Computed values

## AlAsS3 (C2/m)
HSE results
calculated Eg^dir: 2.02 eV

## IrAl₂O₆ (P4₂/mnm)
HSE results
calculated Eg^dir: 1.12 eV